Simulation summary

With r²SCAN with half a core hole, we obtain for an O atom (neighbours Ga at 1.84 Å (which has 4 O), Zn at 1.91 Å (4 O), Zn at 1.92 Å (5 O)) in amorphous In-Ga-Zn oxide (In:Ga:Zn = 3:2:1) (defect-free, quenched sample 4, 1 eV broadening, energy scale calibrated to ZnO's measured peak) (remark: not checked against measurements; a learned potential made the glass) a σ_peak (O K-edge absorption, 1st of 3 peaks) of 1.10 Mb, an absolute height of the 2nd of 3 peaks in the oxygen K-edge absorption spectrum of 1.08 Mb and a photoabsorption cross-section σ at the 3rd of 3 O K-edge peaks of 0.63 Mb.
Calculations on gaseous AsCl3 (name: arsenic trichloride) with G0W0@ωB97X-D3(BJ)//ωB97X-D3(BJ) yield a negative of the energy of occupied level 1 relative to vacuum, counted from the highest, degenerate levels grouped of 10.9 eV, a negative of the energy of occupied level 2 relative to vacuum, counted from the highest, degenerate levels grouped of 11.9 eV, a negative of the energy of occupied level 3 relative to vacuum, counted from the highest, degenerate levels grouped of 12.8 eV, a negative of the energy of occupied level 4 relative to vacuum, counted from the highest, degenerate levels grouped of 14.0 eV, a negative of the energy of occupied level 5 relative to vacuum, counted from the highest, degenerate levels grouped of 14.8 eV and a negative of the energy of occupied level 6 relative to vacuum, counted from the highest, degenerate levels grouped of 19.8 eV.
With ωB97M-V//ωB97X-D3(BJ), we obtain for gaseous La(SiMe3)Cl2 (name: dichloro(trimethylsilyl)lanthanum) an energy of the optimised cation relative to the vertically ionised molecule of -0.82 eV and an anion relaxation energy, E(rearranged minimum) − E(neutral geometry) of -0.43 eV.
Calculations on Cr incorporated on the Sn sublattice in rutile tin dioxide (P42/mnm) (total magnetic moment 2 μB for q = +2 and 1 μB for q = +1) with HISS (remark: the spin is unsure; such values missed their lab check) yield a full width at half maximum of the emission band at 0 K for electron capture at charge +2 of 0.53 eV.